Simulation summary

1. (10-10) face of α-quartz SiO2 carrying 7.6 vicinal silanol groups per nm², etch step (*O)3SiF + HF(g) + HF(g) → (*O)2SiF2 + *OH + HF(g) (HF breaking the Si-O back bond, with a second HF as the proton's relay), 1.31 nm² cell: r2SCAN+rVV10 (remark: the reference surface relaxed to a lower form) calculated electronic band gap of the thin slab prior to the step, with surface states included 6.22 eV, calculated E_gap (thin slab, incl. surface states, TS) 6.22 eV, calculated electronic gap of the thin product slab (surface states included, no gas-phase products present) 6.37 eV
2. ruthenium (Ru) [P6_3/mmc], ordered alloy with Ga on 1 of 16 Ru sites, neutral Ru15Ga cell of symmetry P-6m2, in tension along [0001], other stresses relaxed: r2SCAN (remark: run without spin, though a magnetic state lies lower at the highest stress) dilatation at 15% applied strain in tension 8.4 %, dilatation at 17.5% applied strain in tension 9.8 %
3. a free-standing (011) film of 8 cation layers cut from polar orthorhombic (Pca21) Hf0.5Zr0.5O2, polar axis c, Hf and Zr in alternate planes, with 1 × (O added as a peroxide) on each face per 37 Å² cell, faces named by its polarization as cut: LDA on r2SCAN+rVV10 geometries (remark: not checked against measurements) energy of the uncleaved crystal above the bulk monoclinic phase (space group P21/c) 43.3 meV per cation
4. Mn_5 cluster on the clean RuAl(110) surface, lowest form found, unreacted with the surface: r2SCAN+rVV10 (remark: this method missed its lab check; the program warned about an electronic state; the slab's magnetism may be an artefact) cluster binding energy per atom vs. separated adatoms on the surface (positive = bound) 0.13 eV, per-atom atomisation energy of the adsorbed cluster into gas-phase atoms, leaving the clean slab 3.63 eV, energy required to break up into separate 3- and 2-atom clusters on the surface 0.01 eV
5. hafnon (hafnium silicate), Y substitutional on Hf complexed with a H interstitial defect, charge -1, spin 1/2, about C1 symmetry, nucleus: O with 1 Si at 1.65 Å and 2 Hf at 2.13 to 2.20 Å, 2.11 Å from the atom with the most spin: DD-PBE0 on HSE06 geometries (remark: this charge is never the stable one; the sign means little, as η is near 1) ¹⁷O quadrupole coupling constant 2.77 MHz
6. Zr(CH3)2Cp2 adsorbed on Al-terminated D023-ZrAl3(110): rev-vdW-DF2 (remark: this method missed its lab check) adsorption energy, with more negative values meaning stronger binding -0.76 eV, ΔE_f (vs. Zr(s), CH4(g), H2(g)) 10.13 eV
7. Si2N2O [Cmc21], P on Si's site, net spin 0 μB at charge -1 and 1 μB at charge -2: DD-r2SCAN (remark: it has rearranged away from the named sites; one charge is never the lowest (negative U); other motions may carry the capture; one vibration describes it poorly; from an extrapolated curve; such barriers missed their lab check, and real ones can be far lower) E_b (Marcus), hole capture, q = -2 2.22 eV
8. monoclinic hafnium oxide, Sn substitutional on Hf complexed with a H interstitial defect, net spin 0 μB at charge -1 and 1 μB at charge -2, in a metastable form at charge -2: DD-r2SCAN + one-dimensional multiphonon theory with HSE06 coupling (remark: one charge is never the lowest (negative U); the pair isn't bound at some charges; from an extrapolated curve; such values missed their lab check badly, and real capture can be far faster) electron trapping cross-section at 300 K, direct multiphonon mechanism, trap charge -1 before capture 1.5e-16 cm²